Simulation summary

compound, symmetry, theory, width of hyperbolic range [eV], mean interband ε2 from 800 to 2500 nm
Zr5BiP2, I4/mcm, r2SCAN, 0.00, 40